{"formula": "tetragonal Al2CoTa", "sg": "#123", "case": "(110) surface, slab thickness = 8.0 Å", "xc": "DFT (r2SCAN)", "density of states within about 0.2 eV of the Fermi level [states/eV per atom]": 0.329, "spin polarisation near the Fermi level [%]": 25.02, "largest spin moment on one atom [μB]": 1.282}
{"formula": "Zn2In2S5", "case": "neutral Zn vacancy (site 1 of 2) in a sheet, 36-atom cell", "xc": "AM05", "remark": "doubtful", "work function [eV]": 6.17}
{"formula": "cubic ZrCdF6", "sg": "#225", "case": "(001) surface, slab thickness = 12.7 Å", "xc": "WC", "electron affinity [eV]": 4.10}
{"formula": "CeY3Rh4P4", "sg": "C2", "xc": "DFT (PBEsol)", "density of states within about 0.4 eV of the Fermi level [states/eV per atom]": 0.925, "energy of mixing from YRhP and CeRhP in the I41md structure [meV/atom]": 0.364}
{"formula": "hexagonal MoWTi2Te8", "sg": "#187", "case": "point defect Vac(Ti)^0, 48-atom host supercell", "xc": "r2SCAN+SOC", "density of states within about 0.4 eV of the Fermi level [states/eV per atom]": 0.293}
{"formula": "Ag2TlAsS4", "sg": "I222", "xc": "HISS", "theoretical smallest direct gap [eV]": 2.275}
{"formula": "rhombohedral Al2Ga2BAs5", "sg": "#160", "case": "point defect Ge(Al) (site 2 of 2), 1 out of 8", "xc": "DFT (r2SCAN)", "substitution energy [eV]": 1.94}
{"formula": "tetragonal FeTlKRbO4", "sg": "#82", "xc": "PBEsol+U", "remark": "not the ground state", "volume [Å³ per atom]": 18.0}
{"formula": "HfNbVMoO6", "sg": "R3", "xc": "DFT (PBEsol)", "remark": "doubtful", "net magnetic moment [μB per atom]": 0.20}
{"formula": "tetragonal Ga5HfMg2", "sg": "#139", "case": "(100) surface, slab thickness = 4.0 Å", "xc": "DFT (r2SCAN)", "surface energy [J/m²]": 1.03}
{"formula": "Mg2C", "sg": "Fm-3m", "case": "Mn substituting for Mg, 1 in 32", "xc": "DFT (r2SCAN)", "net spin moment of the cell [μB]": 5, "largest spin moment on one atom [μB]": 4.045}
{"formula": "tetragonal Cd4AsSe2I", "sg": "#121", "case": "(100) surface, slab thickness = 15.6 Å", "xc": "HISS", "theoretical smallest direct gap [eV]": 1.941}
{"formula": "tetragonal AgBaTeF", "sg": "#129", "case": "point defect Cd(Ag), 25% Cd substitution", "xc": "DD-RSH-CAM", "theoretical gap between filled and empty levels [eV]": 0.000}
{"formula": "Zr4Mg5", "case": "(101)-oriented slab, approximately 8 Å in thickness, {103}-oriented with respect to the parent tetragonal axes", "xc": "vdW-DF3-opt1", "work function [eV]": 3.76}
{"formula": "tetragonal Al2GaAsSb2", "sg": "#119", "case": "(100) surface, slab thickness = 8.5 Å", "xc": "hybrid DFT (HSE06)", "theoretical band gap [eV]": 1.26}
{"formula": "MgNbOsGa", "sg": "F-43m", "case": "(110) surface, 11.0 Å film", "xc": "DFT (PBEsol)", "surface energy [J/m²]": 2.02}
{"formula": "RhAl5", "sg": "I4/mcm", "case": "Zn substituting for Al (2-fold site), 1 in 20", "xc": "DFT (r2SCAN)", "density of states within about 0.4 eV of the Fermi level [states/eV per atom]": 0.315}
{"formula": "monoclinic In2Au5", "sg": "#15", "case": "(110) surface, slab thickness = 9.6 Å", "xc": "hybrid DFT (HSE06)", "remark": "doubtful: the cells may differ in a second way, such as a distortion that only some of them made, so their differences needn't come from the stated change", "work function [eV]": 4.64}
{"formula": "tetragonal InCuNi2", "sg": "#119", "xc": "DFT (PBEsol)", "lowest optical phonon at the zone centre (negative if imaginary) [cm⁻¹]": 136.5}
{"formula": "monoclinic Al3Ga5As4Sb4", "sg": "#8", "case": "point defect Vac(Al)^0 (site 3 of 3), 32-atom host supercell", "xc": "DFT (r2SCAN)", "theoretical widest gap near the Fermi level [eV]": 0.264, "theoretical gap between filled and empty levels [eV]": 0.000}
{"formula": "Cu2RhSc3", "case": "(10-10)-oriented slab, thickness ≈ 8 Å, indexed as {211} in the underlying cubic cell, Au substituted for the outermost Cu", "xc": "DFT (PBEsol)", "work function [eV]": 3.58}
{"formula": "monoclinic ZrSe3", "sg": "#11", "case": "point defect Cu(Zr), 1 out of 8", "xc": "rVV10", "density of states within about 0.4 eV of the Fermi level [states/eV per atom]": 0.296}
{"formula": "rhombohedral TiZnF6", "sg": "#148", "case": "point defect Ga(Zn), 1 out of 4", "xc": "r2SCAN+D3(BJ)-ATM", "theoretical widest gap near the Fermi level [eV]": 4.105, "theoretical gap between filled and empty levels [eV]": 0.000}
{"formula": "HCrO2", "sg": "Cc", "case": "neutral O vacancy (site 1 of 2), 32-atom cell", "xc": "DFT (r2SCAN)", "mean outward shift of the defect site's first shell of neighbours [Å]": -1.175, "largest shift of a host atom [Å]": 1.179}
{"formula": "rhombohedral OsCoF6", "sg": "#148", "xc": "DFT (r2SCAN)", "net magnetic moment [μB per atom]": 0.62}
{"formula": "tetragonal SnPbSe2", "sg": "#129", "case": "(100) surface, slab thickness = 4.4 Å", "xc": "hybrid DFT (HSE06)", "theoretical band gap [eV]": 1.86}
{"formula": "MgCd3HgTe5", "sg": "R3m", "case": "Bi substituting for Te (next to 3 Cd and 1 Mg), 1 in 20", "xc": "DFT (PBEsol)", "remark": "doubtful: the moment doesn't fit the electron count, so bands are partly filled on this k-mesh", "net spin moment of the cell [μB]": 0.556, "largest spin moment on one atom [μB]": 0.134}
{"formula": "CsRbK2Cl4", "sg": "P2/m", "case": "neutral K vacancy (site 2 of 2), 32-atom cell, from the pure elements", "xc": "MACE-MPA-0+D3(BJ) (machine-learned potential)", "formation energy [eV]": 3.63}
{"formula": "hexagonal ZrSSe", "sg": "#186", "case": "point defect Cl(S), 1 out of 8", "xc": "HSE06+D3(BJ)", "remark": "doubtful: it includes the strain energy of another functional's geometry", "substitution energy [eV]": 0.10}
{"formula": "monoclinic SnSi8C", "sg": "#8", "case": "(010) surface, slab thickness = 3.7 Å", "xc": "DFT (r2SCAN)", "ionization potential [eV]": 5.31}
{"formula": "rhombohedral Sn2Pd3Sc2", "sg": "#160", "case": "point defect Vac(Pd)^0 (14-fold site), 28-atom host supercell", "xc": "hybrid DFT (HSE06)", "density of states within about 0.4 eV of the Fermi level [states/eV per atom]": 0.461}
{"formula": "HfSSe", "sg": "C2/m", "case": "sheet, 3 layers", "xc": "mTASK", "ionization potential [eV]": 6.23}